Simulation summary

Lu4 O9 Pr2 [Cm, #8] by DFT (r2SCAN) -> mass per unit volume 8.85 g cm⁻³, E_hull (compound itself excluded from the hull) 45 meV/atom
Rh1 Sm3 [Pnma, #62] by DFT-PBE -> mass per unit volume 8.04 g cm⁻³, E_hull (compound itself excluded from the hull) -5 meV/atom, total DOS at the Fermi energy 1.02 per eV per atom
Pt5CuGa2 [I4/mmm], no spin by DFT (r2SCAN) -> mass per unit volume 16.85 g cm⁻³, E_coh 5.23 eV atom⁻¹, total DOS at the Fermi energy 0.383 per eV per atom
Mg6 Sb2 Si1 Te1 [P-4m2, #115] by DFT-PBE -> mass per unit volume 3.20 g cm⁻³, E_hull (compound itself excluded from the hull) 12 meV/atom, E_coh 2.54 eV atom⁻¹
Br3 I2 Ta1 [Pmmn, #59] by rev-vdW-DF2 -> mass per unit volume 4.64 g cm⁻³, E_hull (compound itself excluded from the hull) 64 meV/atom
LiFeO2 (lithium iron(III) oxide) [Pbcn, #60] by r²SCAN+U -> mass per unit volume 4.57 g cm⁻³, E_hull (compound itself excluded from the hull) 74 meV/atom [experimental value: LiFeO2 (cubic, Fm-3m): density = 4.368 g/cm³ (single crystal)]
Ba2 Mo1 O6 Pd1 [Fm-3m, #225] by DFT-PBE -> mass per unit volume 6.67 g cm⁻³, E_coh 5.31 eV atom⁻¹
Ca2LaRuO6 [Cmc21] by DFT (r2SCAN) -> mass per unit volume 4.59 g cm⁻³, E_hull (compound itself excluded from the hull) 172 meV/atom, E_coh 5.69 eV atom⁻¹
BaTeO3 (barium tellurite) [P2_1/m, #11] by DFT (r2SCAN) -> mass per unit volume 5.54 g cm⁻³, E_hull (compound itself excluded from the hull) -31 meV/atom, E_coh 4.66 eV atom⁻¹
Ag1 Cs3 Sn4 [Imm2, #44] by DFT (r2SCAN) -> mass per unit volume 4.53 g cm⁻³, E_hull (compound itself excluded from the hull) 29 meV/atom, E_coh 2.57 eV atom⁻¹
Bi1 Na1 Sr1 [F-43m, #216] by r²SCAN+rVV10 -> mass per unit volume 4.62 g cm⁻³, E_hull (compound itself excluded from the hull) 71 meV/atom, E_coh 2.72 eV atom⁻¹
Cu1 La1 Pd2 [Cmcm, #63] by DFT-PBE -> mass per unit volume 8.93 g cm⁻³, E_hull (compound itself excluded from the hull) 57 meV/atom, E_coh 4.37 eV atom⁻¹, total DOS at the Fermi energy 0.51 per eV per atom
Cr1 La1 O6 Te1 [P-31c, #163] by r²SCAN+U -> mass per unit volume 5.70 g cm⁻³, E_hull (compound itself excluded from the hull) -32 meV/atom
B6 Mo1 Re1 Ta1 [P3m1, #156], spin-restricted by DFT (r2SCAN) -> mass per unit volume 10.46 g cm⁻³, E_coh 6.98 eV atom⁻¹, total DOS at the Fermi energy 0.26 per eV per atom
BaTaO2N [P3121] by DFT-PBE -> mass per unit volume 8.52 g cm⁻³, E_hull (compound itself excluded from the hull) -46 meV/atom, E_coh 6.69 eV atom⁻¹
Zr2BS MAX phase by DFT-PBE -> mass per unit volume 5.67 g cm⁻³, E_hull (compound itself excluded from the hull) -14 meV/atom, E_coh 6.66 eV atom⁻¹, total DOS at the Fermi energy 0.46 per eV per atom
B2 Gd1 Pd7 [Fm-3m, #225] by DFT (r2SCAN) -> mass per unit volume 10.29 g cm⁻³, E_hull (compound itself excluded from the hull) 160 meV/atom, E_coh 4.86 eV atom⁻¹, total DOS at the Fermi energy 0.73 per eV per atom
As2 K1 Te1 [Pnma, #62] by r²SCAN+rVV10 -> mass per unit volume 4.08 g cm⁻³, E_hull (compound itself excluded from the hull) 7 meV/atom, E_coh 2.90 eV atom⁻¹
H7 N1 Si1 [R3m, #160] by r²SCAN+D4 -> mass per unit volume 0.87 g cm⁻³
Cd3AsAt3 [Pm] by r²SCAN+rVV10 -> mass per unit volume 6.47 g cm⁻³
H7 Ni2 Yb1 [P6/mmm, #191] by DFT (r2SCAN) -> mass per unit volume 7.22 g cm⁻³, E_hull (compound itself excluded from the hull) 144 meV/atom, E_coh 2.96 eV atom⁻¹, total DOS at the Fermi energy 0.30 per eV per atom
Br6 In2 Ti1 [P4/mnc, #128] by r²SCAN+rVV10 -> mass per unit volume 4.76 g cm⁻³, E_hull (compound itself excluded from the hull) 11 meV/atom, E_coh 3.22 eV atom⁻¹
Ge2 La1 Ru3 [P6/mmm, #191] by DFT (r2SCAN) -> mass per unit volume 9.22 g cm⁻³, E_hull (compound itself excluded from the hull) 151 meV/atom, total DOS at the Fermi energy 0.70 per eV per atom
Mo1 N2 Ti1 [P6_3/mmc, #194], spin-restricted by DFT (r2SCAN) -> mass per unit volume 7.27 g cm⁻³, E_coh 6.09 eV atom⁻¹, total DOS at the Fermi energy 0.434 per eV per atom
MnSiN2 (manganese silicon nitride) [I-42d, #122] by DFT (r2SCAN) -> mass per unit volume 4.36 g cm⁻³, E_coh 5.42 eV atom⁻¹ [experimental value: MnSiN2 (β-NaFeO2 type, Pna21): density = 4.22 g/cm³ (directly measured, not X-ray)]
Ni4BeSi [P4/mmm] by DFT (r2SCAN) -> mass per unit volume 7.65 g cm⁻³, E_hull (compound itself excluded from the hull) 18 meV/atom, E_coh 4.94 eV atom⁻¹, total DOS at the Fermi energy 0.42 per eV per atom
CeHf3N5 [Cmcm] by DFT-PBE -> mass per unit volume 10.71 g cm⁻³, E_coh 7.20 eV atom⁻¹, total DOS at the Fermi energy 0.50 per eV per atom
C3 Gd2 Ta2 [R-3m, #166] by r²SCAN+rVV10 -> mass per unit volume 11.11 g cm⁻³, E_hull (compound itself excluded from the hull) 1 meV/atom, E_coh 7.47 eV atom⁻¹, total DOS at the Fermi energy 0.35 per eV per atom
NaAlCrF6 [C2/c] by r²SCAN+U -> mass per unit volume 3.22 g cm⁻³
Cl6 Fe1 Rb2 [Fm-3m, #225] by r²SCAN+U+rVV10 -> mass per unit volume 3.16 g cm⁻³, total DOS at the Fermi energy 0.47 per eV per atom
MoOsB [Pnma] by DFT (r2SCAN) -> mass per unit volume 13.78 g cm⁻³, E_hull (compound itself excluded from the hull) 251 meV/atom, E_coh 6.75 eV atom⁻¹, total DOS at the Fermi energy 0.70 per eV per atom
ZrS3 (zirconium trisulfide) [P2_1/m, #11] by DFT (r2SCAN) -> mass per unit volume 3.59 g cm⁻³, E_hull (compound itself excluded from the hull) -74 meV/atom, E_coh 5.06 eV atom⁻¹ [experimental value: density = 3.66 g/cm³ (monoclinic, 298 K)]